MACE-MPA-0 (machine-learned potential) predicts that Ni2Cu3Al3 (P-62m) has a volume per atom of 12.6 Å³ per atom. r2SCAN+rVV10 predicts that the (110) surface of LiSb3O4Cl2 (Amm2) (3.7 Å film) has a surface energy of 0.49 J/m^2. r2SCAN+D3(BJ) gives a 2D slab of Ga4Se3S (C2/m) (2 layers) a hole conductivity effective mass (directional harmonic mean) of 3.038 m0. HSEsol+SOC gives AuSbTe (C2/m) a volume per atom of 26.5 Å³ per atom. rVV10 predicts that neutral v_Se (next to 1 Mo and 2 V) in WMo2VSe8 (Pmm2) (24-atom cell) has an electronic DOS in a window of about ±0.4 eV centered on the Fermi energy of 0.300 states/eV per atom, a spin polarisation in the vicinity of the Fermi level of 9.97 %, a total spin moment per cell of 1.645 μ_B and a largest atomic spin magnetic moment of 0.658 μ_B. DFT (PBEsol) predicts that FeCo5Ni2 (I4/mmm) has a magnetic moment per atom of 1.49 μB per atom. PET-OMat-S (machine-learned potential) predicts that Ni3AgSn2Bi (Cm) has a lowest optical phonon frequency at Γ (imaginary shown as negative) of 61.46 1/cm. DFT (PBEsol) predicts that MnGaGe (I4/mmm) has a vt (polycrystal) of 2.983 km/s and an elastic Debye temperature θD of 406.7 K. DFT-LDA predicts that rutile vanadium(IV) oxide has an electronic DOS in a window of about ±0.4 eV centered on the Fermi energy of 0.660 states/eV per atom, a spin polarisation in the vicinity of the Fermi level of 47.42 % and a largest atomic spin magnetic moment of 0.915 μ_B. DFT (PBEsol) gives Sc_Ti in MgLu2TiO6 (P21/c) (1 in 4) (remark: doubtful) a total spin moment per cell of 0.491 μ_B and a largest atomic spin magnetic moment of 0.040 μ_B. WC gives the (10-10) face of Sr3P2 (tristrontium diphosphide) (P-3m1) (17.6 Å film) (remark: doubtful: it includes the strain energy of another functional's geometry) a surface energy of 1.08 J/m^2. HSE06 hybrid DFT gives a (10-10)-oriented NbMoSi surface (P-62m) (17.9 Å film) a calculated band-gap energy of 0.00 eV. HSE06 hybrid DFT gives a (10-10)-oriented La4AuAg2Ga surface (R-3m) (7.6 Å film) (remark: doubtful: it includes the strain energy of another functional's geometry) a surface energy of 0.91 J/m^2. TM predicts that Zn_Au in AuCuF6 (R-3) (1 in 4) (remark: doubtful: a missing or small moment may come from starting with too little spin, or none) has a total spin moment per cell of 0.000 μ_B and a largest atomic spin magnetic moment of 0.000 μ_B. DFT (PBEsol) predicts that the (11-20) surface of HfTi2C2 (R-3m) (7.9 Å film) has an electronic DOS in a window of about ±0.2 eV centered on the Fermi energy of 0.691 states/eV per atom. BLYP predicts that Mg4Hf4SbAs3 (Amm2) (remark: doubtful: it includes the strain energy of another functional's geometry) has an enthalpy of mixing ΔH_mix from the I4/mmm end members MgHfSb and MgHfAs of 13.96 meV per atom. r2SCAN+SOC predicts that neutral V_La (14-fold site) in Mg3La4 (Cmmm) (28-atom cell) has an electronic DOS in a window of about ±0.4 eV centered on the Fermi energy of 1.238 states/eV per atom. r2SCAN meta-GGA predicts that Zr3Ga7 (C2/m) has an a-axis length of 15.38 Å, a b-axis length of 3.992 Å, a c of 5.776 Å, a density ρ of 7.238 g/cm³, an average distance from each atom to its closest neighbor of 2.778 Å and a lattice angle β of the conventional cell of 99.68 °. r2SCAN meta-GGA predicts that neutral V_Ba in BaLaPd2As2 (P-3m1) (24-atom cell) has an electronic DOS in a window of about ±0.4 eV centered on the Fermi energy of 0.579 states/eV per atom. HSE06 hybrid DFT predicts that a neutral Pd vacancy (site 2 of 2) in PtPd4Cu3 (Pmma) (32-atom cell) has an electronic DOS in a window of about ±0.4 eV centered on the Fermi energy of 0.487 states/eV per atom. r2SCAN+SOC gives neutral La_Pd in LaScPd2 (P4/mmm) (32-atom cell) an electronic DOS in a window of about ±0.4 eV centered on the Fermi energy of 0.832 states/eV per atom. PBEsol+DMFT gives Cd substituting for La in orthorhombic LaTiO3 (Pnma) (25% Cd) a largest screened d-shell local moment in the paramagnetic phase of 0.348 μ_B and a largest instantaneous d-electron local moment of 1.306 μ_B. r2SCAN+SOC predicts that Li substituting for In in rock-salt InSe (Fm-3m) (1 in 16) has a substitution energy E_sub of -1.74 eV. r2SCAN+D3(BJ)-ATM gives neutral V_I in a sheet of CuI (cuprous iodide) (36-atom cell, I-rich) a formation energy E_f of 2.83 eV. DFT-LDA gives a (001)-oriented BaCdS2 surface (Pnma) (20.7 Å film) an IP of 5.78 eV. r2SCAN meta-GGA gives Mn substituting for Ru (13-fold site) in NbRu3Si2 (P4/mmm) (1 in 12) an electronic DOS in a window of about ±0.4 eV centered on the Fermi energy of 0.507 states/eV per atom. r2SCAN meta-GGA gives neutral V_Nb in LuSi2NbO8 (I-4) (48-atom cell) an average displacement of first-nearest-neighbor atoms away from the defect site of 0.126 Å and a largest displacement of a host atom of 0.252 Å. optPBE-vdW predicts that a (100) surface slab of Sr2NiO3Cl (about 8 Å thick, with Co for the outermost Ni) has an electronic DOS in a window of about ±0.2 eV centered on the Fermi energy of 0.408 states/eV per atom, a spin polarisation in the vicinity of the Fermi level of -33.11 % and a largest atomic spin magnetic moment of 1.569 μ_B. r2SCAN meta-GGA gives Fe3Co3Pt2Ni2 (P4mm) an electronic DOS in a window of about ±0.4 eV centered on the Fermi energy of 0.591 states/eV per atom, a spin polarisation in the vicinity of the Fermi level of -55.17 % and a largest atomic spin magnetic moment of 3.116 μ_B. DFT-LDA predicts that Hf_Nb in Cr3Si-type Nb3Rh (1 in 24) (remark: doubtful: it includes the strain energy of another functional's geometry) has a substitution energy E_sub of -0.33 eV. HSE06 hybrid DFT predicts that K2CuCoH6 (P-3m1) has an E_form of -0.24 eV atom⁻¹. HSE06 hybrid DFT gives C_Ge (site 3 of 3) in triclinic CaGe2O5 (1 in 8) an a-axis length of 5.474 Å, a b-axis length of 5.390 Å, a c of 6.752 Å, an average bond length at the dopant site (4 nearest neighbors) of 1.416 Å and a ΔV/V (per-atom volumes) of -3.191 %.